Simulation summary

Ge₄ScBi₃Te₁₀ (#6) by r2SCAN meta-GGA -> shortest distance from Bi to its first shell of neighbours 2.911 Å, longest distance from Bi to its first shell of neighbours 3.656 Å
Zn₃Bi₂S₂Cl₈ (#12) by PBE+D3(BJ) -> shortest distance from Bi to its first shell of neighbours 2.663 Å, longest distance from Bi to its first shell of neighbours 3.063 Å
BiSb₃SeTe₅ (#8) by PBE+D3(BJ) -> shortest distance from Bi to its first shell of neighbours 3.066 Å, longest distance from Bi to its first shell of neighbours 3.154 Å
BiScO3 (R3c), -0.5% biaxial strain in the (0001) plane by GGA-PBEsol (remark: doubtful) -> shortest distance from Bi to its first shell of neighbours 2.324 Å
Bi₂Sb₂STe₅ (#6) by PBE+D3(BJ) -> shortest distance from Bi to its first shell of neighbours 2.758 Å, longest distance from Bi to its first shell of neighbours 3.258 Å